## DyTaO4 (C2/c)
r²SCAN results
frequency of the highest phonon mode: 840 cm^-1
frequency of the highest longitudinal optical (LO) mode at the Γ point: 834 cm^-1
phonon band center: 362 cm^-1
equivalent Debye temperature for the first phonon frequency moment: 694 K
max. phononic bandgap width: 0 cm^-1
ZPVE: 67.3 meV/atom

## In$_{5}$As$_{3}$Se$_{3}$ (Pmm2)
r2SCAN + SOC results
remark: The undoped crystal's own electrons and holes change the coefficient by 10 μV/K or more up to 10¹⁹ per cm³ at 600 K and up to 10¹⁹ at 900 K, and the second set's often at heavier doping and lower temperature too. Those values, of which some even have their sign reversed, hang on the gap, and on giving electrons and holes the same relaxation time. r2SCAN usually makes a gap too narrow. HSE06 gives these bands a gap of 0.85 eV
Seebeck tensor component S$_{cc}$ at room temperature without doping: -642 uV/K
Seebeck tensor component S$_{cc}$ at 600 K without doping: -340 uV/K
Seebeck tensor component S$_{cc}$ at 900 K without doping: -251 uV/K

## BaLaFe$_{2}$O$_{6}$ (P4/mmm)
r²SCAN results
heat of formation: -2.51 eV/atom

## Zn3In2Te6 (R3), at 600 K
r2SCAN+rVV10 results
phonon frequency at 50% of cumulative κ$_{lat}$ (grain size 100 nm): 32 cm^-1
phonon frequency at 90% of cumulative κ$_{lat}$ (grain size 100 nm): 58 cm^-1

## SrTi$_{2}$O$_{5}$ (Cmcm)
HSE results
clamped-ion dielectric permittivity ε(∞): 4.71
real part of the refractive index: 2.17
birefringence magnitude: 0.053
normal-incidence reflectance below the band gap: 0.136
electronic polarizability α$_{e}$: 12.9 Å³ per formula unit

## ordered Ge$_{0.5}$Si$_{0.5}$O$_{2}$ (I-4)
r²SCAN results
frequency of the most intense Raman mode: 395 cm^-1
percentage share of the strongest Raman line in the spectrum's area: 75
Raman efficiency dS/dΩ of the most intense line: 140 ×10⁻⁹ per cm per sr
Raman efficiency summed over all modes: 180 ×10⁻⁹ per cm per sr
average electronic dielectric constant: 2.37

## Sr2SnO4 (P42/ncm), at 300 K
r²SCAN results
lattice thermal conductivity: 2.4 W m-1 K-1
monoisotopic lattice thermal conductivity: 2.4 W m-1 K-1
κ$_{ph}$ with boundary scattering for 100 nm grains: 2.1 W m-1 K-1
phonon thermal diffusivity D$_{ph}$: 1.0 mm²/s
constant-volume heat capacity: 2.32 MJ/(m³ K)
heat-capacity-weighted relative anharmonic linewidth (% of phonon frequency): 4.2

## Gd$_{3}$NbO$_{7}$ (C222$_{1}$)
r²SCAN results
mean phonon frequency ⟨ω⟩ for Gd atoms: 132 cm^-1
mean phonon frequency ⟨ω⟩ for Nb atoms: 246 cm^-1
mean phonon frequency ⟨ω⟩ for O atoms: 402 cm^-1

## SrScO(AsO$_{4}$) (C2/c), p-type conduction
r2SCAN + SOC results
S at carrier concentration 1e+18 cm⁻³ and T = 900 K: 774 uV/K
S at carrier concentration 1e+19 cm⁻³ and T = 900 K: 575 uV/K
S at carrier concentration 1e+20 cm⁻³ and T = 900 K: 376 uV/K
S at carrier concentration 1e+21 cm⁻³ and T = 900 K: 174 uV/K

## chalcopyrite zinc tin phosphide
r²SCAN results
rate of change of the top mode's frequency with pressure: 6.1 cm-1/GPa
−∂ln ν/∂ln V for the topmost phonon mode: 1.27
minimum Grüneisen coefficient of vibrational modes with wavenumbers of at least 50 cm-1: -0.9
bulk modulus of elasticity: 74 GPa
expt.: bulk modulus = 69.4 GPa (chalcopyrite, 298 K)

## C$_{10}$H$_{14}$CdN$_{4}$O$_{4}$ (P-1)
r2SCAN+rVV10 and r2SCAN results
vibrational frequency with the highest IR intensity: 3040 cm^-1
integrated IR intensity (strongest peak): 4218 km/mol
total infrared intensity: 11007 km/mol
max. polar LO freq.: 3269 cm^-1

## Rb3V5O14 (P31m)
r²SCAN results
maximum longitudinal piezoelectric coefficient e$_{33}$*: 0.50 C/m²
maximum longitudinal piezoelectric strain constant: 14.5 pC/N
maximum shear piezoelectric coefficient d: 25.3 pC/N
magnitude of the piezoelectric charge constant under hydrostatic pressure: 12.1 pC/N
max. longitudinal piezo voltage constant g: 274 mV m/N
maximum thickness-mode electromechanical coupling coefficient k_t²: 7.7 %

## CaMnSn (P4/nmm)
r²SCAN results
phonon band center: 140 cm^-1
equivalent Debye temperature for the first phonon frequency moment: 268 K
max. phononic bandgap width: 0 cm^-1
ZPVE: 26.0 meV/atom
constant-volume specific heat (Cv, 298 K): 0.336 J g⁻¹ K⁻¹

## alpha-Na$_{2}$PtO$_{3}$ (C2/c), p-type conduction
r2SCAN + SOC results
peak τ-scaled power factor σS²/τ at room temperature: 22 ×10¹⁰ W/(m K² s)
peak τ-scaled power factor σS²/τ at 600 K: 29 ×10¹⁰ W/(m K² s)
peak τ-scaled power factor σS²/τ at 900 K: 27 ×10¹⁰ W/(m K² s)

## ordered Cd$_{0.75}$Zn$_{0.25}$O (Cmmm), free carriers (electrons)
HSE06 + SOC results
S at carrier concentration 1e+18 cm⁻³ and T = 600 K: -366 uV/K
S at carrier concentration 1e+19 cm⁻³ and T = 600 K: -180 uV/K
S at carrier concentration 1e+20 cm⁻³ and T = 600 K: -55 uV/K

## BaMnSbF (P4/nmm)
r2SCAN+rVV10 results
vibrational contribution to the free energy at 50 K: 26 meV/atom
vibrational contribution to the free energy at 100 K: 22 meV/atom
vibrational contribution to the free energy at 200 K: -1 meV/atom
vibrational contribution to the free energy at 298 K: -34 meV/atom
vibrational contribution to the free energy at 600 K: -180 meV/atom
vibrational contribution to the free energy at 1000 K: -433 meV/atom

## Al$_{3}$AsTe$_{3}$ (Cm)
r2SCAN + SOC results
remark: The undoped crystal's own electrons and holes change the coefficient by 10 μV/K or more up to 10¹⁹ per cm³ at 900 K, and the second set's often at heavier doping and lower temperature too. Those values hang on the gap, and on giving electrons and holes the same relaxation time. r2SCAN usually makes a gap too narrow. HSE06 gives these bands a gap of 1.13 eV
thermoelectric power of the undoped crystal along its lowest-resistivity direction at 600 K: 234 uV/K
thermoelectric power of the undoped crystal along its lowest-resistivity direction at 900 K: 126 uV/K
undoped Seebeck coefficient along the second-best conducting direction at 600 K: -697 uV/K
undoped Seebeck coefficient along the second-best conducting direction at 900 K: -536 uV/K
intrinsic Seebeck coefficient along the least conductive principal axis at 600 K: -741 uV/K
intrinsic Seebeck coefficient along the least conductive principal axis at 900 K: -546 uV/K

## ordered Hf$_{0.875}$Zr$_{0.125}$O$_{2}$ (P1), temperature: 600 K
r²SCAN results
lattice thermal conductivity: 4.7 W m-1 K-1
monoisotopic lattice thermal conductivity: 4.7 W m-1 K-1
κ$_{ph}$ with boundary scattering for 100 nm grains: 3.7 W m-1 K-1
phonon thermal diffusivity D$_{ph}$: 1.4 mm²/s
constant-volume heat capacity: 3.43 MJ/(m³ K)
heat-capacity-weighted relative anharmonic linewidth (% of phonon frequency): 3.9

## TlBSe3 (Cc)
r²SCAN results
refractive index n for polarisation along θ = 75° from z, φ = 0° from x: 2.547
refractive index n$_{b}$ (E ∥ b): 2.612
refractive index n for polarisation along θ = 15° from z, φ = 180° from x: 2.878

## BaTeSe2 (Pm)
r2SCAN+rVV10 results
remark: has imaginary modes
largest imaginary phonon frequency: -104 cm^-1

## LiLuW$_{2}$O$_{8}$ (P2/c), temperature: 600 K
r²SCAN results
third-order force as a percentage of the second-order force for classical thermal displacements: 21
percent 4-phonon contribution to τ⁻¹ of heat-carrying phonons: 13
percentage of lattice thermal conductivity from wave-like tunnelling: 37

## HfZr$_{2}$Ni$_{3}$PdAs$_{4}$ (Pm)
r2SCAN + SOC results
remark: The undoped crystal's own electrons and holes change the coefficient by 10 μV/K or more up to 10²¹ per cm³ at 300 K, up to 10²¹ at 600 K and up to 10²¹ at 900 K, and the second set's often at heavier doping and lower temperature too. Those values, of which some even have their sign reversed, hang on the overlap, and on giving electrons and holes the same relaxation time. r2SCAN can close a real gap. HSE06 gives these bands no gap
undoped σ/τ along the least conducting axis at room temperature: 12 ×10¹⁸ per Ω m s
undoped σ/τ along the least conducting axis at 600 K: 14 ×10¹⁸ per Ω m s
undoped σ/τ along the least conducting axis at 900 K: 16 ×10¹⁸ per Ω m s

## LaNiIrO$_{6}$ (P312)
r2SCAN+U and HSE06 results
max. polar LO freq.: 699 cm^-1

## Mg3N2 (Ia-3), at 600 K
r²SCAN results
third-order force as a percentage of the second-order force for classical thermal displacements: 20
percent 4-phonon contribution to τ⁻¹ of heat-carrying phonons: 4
percentage of lattice thermal conductivity from wave-like tunnelling: 19

## MgZrPd$_{2}$Bi$_{2}$ (I-42d)
r²SCAN results
root-mean-square displacement of Mg along one axis at 298 K: 0.110 angstrom
root-mean-square displacement of Zr along one axis at 298 K: 0.076 angstrom
root-mean-square displacement of Pd along one axis at 298 K: 0.086 angstrom
root-mean-square displacement of Bi along one axis at 298 K: 0.081 angstrom

## Cd4Te3Se (R3m)
HSE06 + SOC results
σ$_{a}$/τ (undoped, 600 K): 0.00039 ×10¹⁸ per Ω m s
σ$_{a}$/τ (undoped, 900 K): 0.013 ×10¹⁸ per Ω m s
c-axis electrical conductivity per relaxation time σ/τ of the undoped material at 600 K: 0.00030 ×10¹⁸ per Ω m s
c-axis electrical conductivity per relaxation time σ/τ of the undoped material at 900 K: 0.010 ×10¹⁸ per Ω m s

## MgPdF$_{6}$ (R-3), temperature: 600 K
r²SCAN results
phonon frequency at 50% of cumulative κ$_{lat}$ (grain size 100 nm): 73 cm^-1
phonon frequency at 90% of cumulative κ$_{lat}$ (grain size 100 nm): 221 cm^-1

## Sr$_{2}$LaPtO$_{6}$ (P2$_{1}$/c), temperature: 300 K
r²SCAN results
wavenumber below which vibrational modes carry 50% of the heat current: 48 cm^-1
wavenumber below which vibrational modes carry 90% of the heat current: 134 cm^-1

## CuAlTeS (Cc), free carriers (electrons)
r2SCAN + SOC results
peak τ-scaled power factor σS²/τ at room temperature: 11 ×10¹⁰ W/(m K² s)
peak τ-scaled power factor σS²/τ at 600 K: 31 ×10¹⁰ W/(m K² s)
peak τ-scaled power factor σS²/τ at 900 K: 59 ×10¹⁰ W/(m K² s)

## Li$_{2}$ZrTeO$_{6}$ (R3)
r²SCAN results
static ε$_{r}$: 19.7

## TlSmTe$_{2}$ (R-3m), temperature: 300 K
r2SCAN+rVV10 results
third-order force as a percentage of the second-order force for classical thermal displacements: 23
percent 4-phonon contribution to τ⁻¹ of heat-carrying phonons: 17
percentage of lattice thermal conductivity from wave-like tunnelling: 6

## Ag6SeSF2 (P1)
r2SCAN + SOC results
remark: The undoped crystal's own electrons and holes change the coefficient by 10 μV/K or more up to 10¹⁸ per cm³ at 600 K and up to 10¹⁹ at 900 K, and the second set's often at heavier doping and lower temperature too. Those values, of which some even have their sign reversed, hang on the gap, and on giving electrons and holes the same relaxation time. r2SCAN usually makes a gap too narrow. HSE06 gives these bands a gap of 1.28 eV
600 K thermoelectric power (TEP) without doping: -227 uV/K
900 K thermoelectric power (TEP) without doping: -198 uV/K